formula; system; functional; remark; ΔE_ads (negative means binding) [eV]
3-hexyne adsorbed on bare Cu(111); coverage 0.67 × 10¹⁴ cm⁻², molecular state; r²SCAN+rVV10; this method missed its lab check; -1.97